Within ωB97X-D3(BJ), the gas-phase oxidative addition of SiH₂Cl₂ to IrCl(CO)₃ to form Ir(SiH₂Cl)Cl₂(CO)₃ is found to have an entropy of the singlet transition state relative to the separated reactants at 298 K and 1 bar of -180.5 J/(mol K) and a ZPE correction to the singlet barrier height measured from the isolated reactants of 3.1 kJ mol⁻¹.

An O atom (bonded to 3 Ga at 1.80 to 2.10 Å) in amorphous InGaO_x (In/Ga = 1/5) (pristine, quenched model 4) was studied in DFT-r2SCAN (remark: such values missed their lab check; a learned potential made the glass; the sign means little, as η is near 1), where its ¹⁷O QCC (C_Q) equals 4.84 MHz and its EFG asymmetry parameter η equals 0.97.

Within ωB97X-D3(BJ), the reactant complex of the gas-phase ligand exchange Ru(Me-amd)2(CO)2 + AlCl3 → Ru(Me-amd)Cl(CO)2 + Al(Me-amd)Cl2 (singlet; Me-amd: N,N'-dimethylacetamidinate) is found to have a r_Al–N (bond formed during the reaction) of 1.94 Å and an aluminum-nitrogen bond order from Mayer analysis for the bond that the reaction forms of 0.66.

Within LAK on r2SCAN geometries, AlSb:Cd (F-43m, [Cd] = 1.1×10²¹ cm⁻³, 6.25% of the Al sublattice) (without spin-orbit coupling, r2SCAN+rVV10 cell size and shape kept as before doping, periodically spaced neutral dopants) (remark: the same calculation in HSE06 missed its lab check) is found to have a calculated band gap change of the undoped host at the same hole concentration in a jellium background of 0.028 eV, a m*_opt (undoped host + jellium, same hole concentration) of 0.449 m0 and an unscreened plasma energy of the undoped host at the same hole concentration with a jellium background of 1.81 eV.

Within rev-vdW-DF2 with HSE06 band edges, a Pd substitutional on Dy in C-type Dy2O3 (on the 8a site with 6 O neighbours at a mean 2.28 Å, with the pure elements as reservoirs) (remark: the guest's 4f shell is frozen; not checked against measurements) is found to have a formation energy (E_F = E_g/2) of 9.03 eV and a defect charge state q (E_F at midgap) of 0.00 e.

Within rev-vdW-DF2//r2SCAN+rVV10, N adsorbed on clean Mo(211), coverage 16.5 nm⁻² (0.97 nm² supercell) (remark: a rebuilt layer, which a real surface needn't reach; its electronic state is in doubt; r2SCAN+rVV10 missed its lab check on level shifts; r2SCAN+rVV10's magnetism here may be an artefact) is found to have a work function Φ of 4.94 eV and a modification-induced work function change, ΔΦ of 0.58 eV.

An O atom (bonded to 3 In and 1 Zn; 3.17 Å from the defect) at an O vacancy (charge +2; the missing O was bonded to 2 In and 1 Zn; nearest metals In at 2.2 Å, In at 2.3 Å, Zn at 2.5 Å, Zn at 2.9 Å and Ga at 3.5 Å) in a-In–Ga–Zn–O with cation ratio In:Ga:Zn = 2:1:2 was studied in HSE06 on r2SCAN geometries (remark: such values missed their lab check; a learned potential made the glass), where its ¹⁷O QCC (C_Q) equals 2.54 MHz.

The band of the bend of OH bonded to Hf and Zr (mixed with the Zr-O stretch of OH bonded to Hf and Zr; torsion of OH bonded to Si; the 2nd highest in wavenumber of 3 such; one mode per cell) at the reacting site after the step Zr-O-H* + HfCl4 → Zr-O-HfCl3* + HCl (earlier: ZrCl4 binds at O-H and loses Cl as HCl, then H2O replaces the grafted group's Cl with OH, releasing HCl (three times)) on α-cristobalite SiO₂(101) with a single-silanol density of 4.9 nm⁻² (1.6 nm² surface cell) was studied in r2SCAN+rVV10 (remark: the product may have lower forms; less sure, as it couples to atoms that were held), where its proportion of the band due to the named motion equals 29 %.

A C atom (in C2CoNO3; bonded to O and Co; one of 2 alike) of the adsorbed product of the step Co(CO)3(NO) → Co(CO)2(NO)* + CO on β-Si3N4(0001) with 6.0 NH2 and 6.0 NH per nm² (coverage 0.67 per nm²) was studied in r2SCAN ΔSCF on r2SCAN+rVV10 geometries (remark: not checked against measurements; the product may have lower forms), where its ΔE_IS(C 1s) relative to C bonded to O and Co in gaseous Co(CO)₃(NO) equals -1.82 eV.

An O atom (bonded to 2 Hf at 1.97 to 1.98 Å with an angle of 106°; 3.4 Å from the defect's centre; 1.9 Å into the amorphous HfO2 from the interface) at an O vacancy with added F (charge +1; 0.5 Å into the amorphous HfO2 from the interface) in a stack of amorphous HfO₂ on single-layer WSe₂ was studied in r2SCAN ΔSCF on HSE06+D3(BJ) geometries (remark: atoms' shifts narrowly missed their lab check; one small model of the interface; includes a wider rearrangement of the stack; atoms move off their sites), where its E_B(O 1s, with defect) − E_B(O 1s, same atom without defect) equals -0.81 eV.

Within G0W0@ωB97X-D3(BJ)//ωB97X-D3(BJ), gaseous InMeF (name: fluoro(methyl)indium) (remark: not checked against measurements) is found to have a BE of occupied level 1 (levels counted from the highest, degeneracies grouped) of 8.3 eV, a BE of occupied level 2 (levels counted from the highest, degeneracies grouped) of 10.7 eV, a BE of occupied level 3 (levels counted from the highest, degeneracies grouped) of 11.6 eV, a BE of occupied level 4 (levels counted from the highest, degeneracies grouped) of 12.6 eV, a BE of occupied level 5 (levels counted from the highest, degeneracies grouped) of 13.8 eV and a BE of occupied level 6 (levels counted from the highest, degeneracies grouped) of 14.3 eV.

Within rev-vdW-DF2, Ni(CH3N(CH2)CH2CH2N(CH3)CH3) adsorbed on Al-terminated Ni2Al3(10-11) is found to have a net QTAIM charge on the adsorbate of -2.50 e, an adsorption-induced work function change at a coverage of one adsorbate per 1.21 nm² of -1.20 eV and an upper end of the adsorbate's harmonic vibrational spectrum of 3034 cm⁻¹.

The band of the O-H stretch of weakly hydrogen-bonded OH bonded to three La (the higher in wavenumber of 2 such; 2 modes per cell) at the reacting site before the step O-H* + MoO2Cl2 → O-MoO2Cl* + HCl on hydroxylated hexagonal La₂O₃(0001) surface with 10.0 OH/nm² (1.2 nm² surface cell) was studied in r2SCAN+rVV10 (remark: one of several forms of this termination), where its ⟨d⟩ of the stretching bonds equals 0.962 Å, its axial component of the bond's Cartesian interatomic force constant equals 49.3 eV/Å² and its H···O hydrogen-bond length equals 2.44 Å.

Within DFT (LDA), HfO₂ in the polar orthorhombic phase (space group Pca2_1, No. 29) with uncompensated V_O on 3.12% of O sites ((111) orientation, 0% equibiaxial strain, Hf₃₂O₆₂ simulation cell, homogeneous switching through the tetragonal (T) phase) (remark: not checked against measurements) is found to have a polarization switching barrier of 76.4 meV per formula unit, an energy offset of the reversed-polarization state from the starting state, without dopant migration of 0.0 meV per formula unit and a switched charge density along c divided by two (P_s) of 58.3 μC/cm2.

Within spin-polarized r2SCAN+rVV10 on geometries relaxed without spin, a shorted capacitor of polar (Pca21) Hf0.5Zr0.5O2 (001) on Ti-ended TiN(111) and under Ir(111) (8 cation planes thick, ordered alloy, rock-salt TiN and fcc Ir strained to fit the film, abrupt single-domain model, polarization counted from cubic fluorite) (remark: not checked against measurements; the top electrode is strained by up to 6.9%) is found to have an up-polarity energy with respect to down polarity of -2.05 J/m^2.

Interstitial Ru in InAlP2 (P-4m2) (with the pure elements as reservoirs) was studied in r2SCAN with HSE06 band edges (remark: a lower state may be missing; not checked against measurements), where its formation energy (E_F = E_g/2) equals 2.71 eV and its defect charge state q (E_F at midgap) equals 0.00 e.

The N_O-Sc_Hf associate in ferroelectric orthorhombic hafnium oxide (charge +1, spin 1/2, on the O site with 3 Hf at a mean 2.10 Å, about C1 symmetry, nucleus: N with 1 O at 1.39 Å, 1 Sc at 2.08 Å and 1 Hf at 2.19 Å, part of the defect and with the most spin) was studied in DFT-HSE06 (remark: the electron may be partly the host's own), where its ¹⁴N isotropic hyperfine coupling constant equals 29.5 MHz, its ¹⁴N dipolar HFCC A_dip (A∥ = A_iso + 2A_dip) equals 40.0 MHz, its ¹⁴N nuclear quadrupole coupling constant equals -7.39 MHz, its EFG asymmetry parameter η equals 0.49, its net spin within the atom's Voronoi cell equals 0.780 electrons and its PAW-sphere s spin population of the atom equals 0.020 electrons.

Within LAK with a full core hole on r2SCAN geometries, an O atom (neighbours Ga at 1.78 Å (which has 4 O), In at 1.97 Å (4 O); 2.92 Å from the defect) at an O vacancy (charge 0; the missing O was bonded to 2 In and 1 Ga; nearest metals In at 1.8 Å, Ga at 1.8 Å, In at 2.5 Å, Ga at 3.6 Å and Ga at 3.6 Å) in amorphous InGaO_x (In/Ga = 1/2) (spectrum broadened by 1 eV, photon energies calibrated using the experimental ZnO peak) (remark: not checked against measurements; a learned potential made the glass) is found to have an oxygen K-edge photoabsorption cross section at peak 1 of 4 of 0.43 Mb, an absolute height of the 2nd of 4 peaks in the oxygen K-edge absorption spectrum of 0.93 Mb, a photoabsorption cross-section σ at the 3rd of 4 O K-edge peaks of 0.67 Mb and an O K-edge XAS peak cross-section (peak 4 of 4) of 0.45 Mb.

HCHO(ads) → CH₂(ads) + O(ads) on Ru(0001) at a Cl precoverage of 5.9 nm⁻² (supercell area of 1.02 nm²) was studied in RPBE//rev-vdW-DF2 (remark: any barrier to entering the layer is left out), where its energy of the activated complex relative to the reactant in the gas phase equals 1.09 eV.

Within DFT-HSE06, O interstitial close to the Si(001)/HfSiO₄ interface (0.5 Å into the Si from interface 2, lower (001) face of Si against HfSiO₄, bonded to 3 Si at charge +2 and to 2 Si at charge -2) (remark: one site in one model; its depth differs with its charge) is found to have a net spin moment of the cell at charge +2 of 0.00 μB, a shortest bond distance from the O atom, to a neighbouring Si, charge state +2 of 1.801 Å and an atomic charge of O in the intrinsic atomic orbital basis, charge state +2 of -0.79 e.

Sulfur on the phosphorus sublattice at the In-core 90° Shockley partial dislocation in InP (indium phosphide) (F-43m) (Burgers vector 1/6⟨112⟩, line along ⟨110⟩, glide plane (111), core structure: glide set, with the double-period reconstruction, one defect per 16.7 Å of line) was studied in HSE06 on r2SCAN geometries (remark: the same calculation in r2SCAN missed its lab check in Si; includes the potential of a charged line, which depends on the cell), where its dislocation binding energy of the defect with charge +1, positive if attractive equals 0.54 eV.

Within rev-vdW-DF2, Rh(C₂H₄)₂(acac) adsorbed on Rh(111) precovered with 11.4 Al per nm² (1.57 nm² cell, acac: acetylacetonate) (remark: this method missed its lab check on clean surfaces; the surface itself rearranges; it may split as it lands; the layer has a lower arrangement that the search missed; the search may have missed a lower arrangement of the layer) is found to have an energy of adsorption (negative = exothermic) of -4.71 eV.

Within RPBE//rev-vdW-DF2, the reaction CO* → C* + O* on Si-terminated TaSi2(10-12) precovered with 15.7 Si per nm² (1.53 nm² cell) (remark: an adsorbed state may be short-lived; the layer has a lower arrangement that the search missed; the saddle has no imaginary mode on a rigid slab; the surface itself rearranges; the layer is metastable) is found to have a transition-state energy relative to the adsorbed reactant of 1.02 eV.

Within optB88-vdW//rev-vdW-DF2, the reaction Ni(Me-amd)2* → Ni(Me-amd)* + Me-amd* on Al/Ni-terminated NiAl(110) precovered with 4.9 CN per nm² (1.64 nm² cell, Me-amd: N,N'-dimethylacetamidinate) (remark: this method puts whole depositions too far uphill) is found to have a ΔE_rxn (species adsorbed separately) of -0.96 eV.